NiMn(PO4)2 (P21/m, monoclinic)
functional: r²SCAN+U
magnetic moment: 0.00 μB/atom